Calculated properties

formula, space group, case, theory, remark, result
Al6 Mn1 Ta6, R-3m, "niobium dopant on a tantalum site (Nb_Ta) (14-fold site), 1/24 substitution", GGA-PBEsol, not the ground state, "near-Fermi-level density of states (DOS, window half-width ≈ 0.4 eV) 0.673 states/eV per atom; near-EF spin polarization -7.79 %; total magnetic moment per cell 8.417 μ_B; largest local spin magnetic moment μ_spin 1.860 μ_B"
Sc1 Zn2 Zr1, P4/mmm, "neutral zinc on the zirconium site (Zn_Zr), 32-atom simulation cell", HISS, -, "near-Fermi-level density of states (DOS, window half-width ≈ 0.4 eV) 0.479 states/eV per atom"
Ge1 Ni2 Pd2 Si1, P4mm, "cobalt dopant on a nickel site (Co_Ni), 1/8 substitution", HSE, -, "near-Fermi-level density of states (DOS, window half-width ≈ 0.4 eV) 0.120 states/eV per atom"
TiNb2Sb, P42/mmc, "neutral Ti-on-Nb antisite, 32-atom cell", GGA-PBEsol, -, "near-Fermi-level density of states (DOS, window half-width ≈ 0.4 eV) 1.111 states/eV per atom"
Au3 Ni1, C2/m, "zinc dopant on a nickel site (Zn_Ni), 1/8 substitution", HSE12s, -, "near-Fermi-level density of states (DOS, window half-width ≈ 0.4 eV) 0.312 states/eV per atom"
As1 Co2 Sc5, Fmmm, "phosphorus dopant on an arsenic site (P_As), 1/4 substitution", HSE, -, "near-Fermi-level density of states (DOS, window half-width ≈ 0.4 eV) 0.671 states/eV per atom"
Ag1 Al3 Ti2, P3m1, "neutral titanium on the silver site (Ti_Ag), 24-atom simulation cell", HSE, -, "near-Fermi-level density of states (DOS, window half-width ≈ 0.4 eV) 0.514 states/eV per atom"
Ir1 Sn1, P-3m1, "zinc dopant on a tin site (Zn_Sn), 1/18 substitution", r2SCAN+rVV10, -, "near-Fermi-level density of states (DOS, window half-width ≈ 0.4 eV) 0.421 states/eV per atom"
scandium digermanide (ScGe2), C2/c, "zirconium dopant on a scandium site (Zr_Sc), 1/10 substitution", HISS, -, "near-Fermi-level density of states (DOS, window half-width ≈ 0.4 eV) 0.291 states/eV per atom"
Al1 Au3 Ca2 Ga4, P-4m2, "neutral calcium vacancy (V_Ca), 30-atom simulation cell", r²SCAN, -, "near-Fermi-level density of states (DOS, window half-width ≈ 0.4 eV) 0.415 states/eV per atom"
Hf1 Pt8, I4/mmm, "neutral platinum vacancy (V_Pt) (next to 1 Hf and 11 Pt), 27-atom simulation cell", GGA-PBEsol, -, "near-Fermi-level density of states (DOS, window half-width ≈ 0.4 eV) 0.846 states/eV per atom"
C4 N1 Zr5, Immm, "neutral zirconium vacancy (V_Zr) (site 3 of 3), 30-atom simulation cell", r²SCAN, -, "near-Fermi-level density of states (DOS, window half-width ≈ 0.4 eV) 0.209 states/eV per atom"
Mo3 W5, R32, -, r²SCAN, -, "near-Fermi-level density of states (DOS, window half-width ≈ 0.4 eV) 0.460 states/eV per atom"
Si7 Sn1, P21/m, -, HSE, -, "near-Fermi-level density of states (DOS, window half-width ≈ 0.4 eV) 0.090 states/eV per atom"
Mo1 Rh9 Ti2, P4/mmm, "neutral titanium vacancy (V_Ti), 48-atom simulation cell", r²SCAN, -, "near-Fermi-level density of states (DOS, window half-width ≈ 0.4 eV) 0.781 states/eV per atom"
Nb1 Ta11, Cmmm, "lead dopant on a tantalum site (Pb_Ta) (site 2 of 5), dopant: Pb, 9.09%", GGA-PBEsol, -, "near-Fermi-level density of states (DOS, window half-width ≈ 0.4 eV) 0.948 states/eV per atom"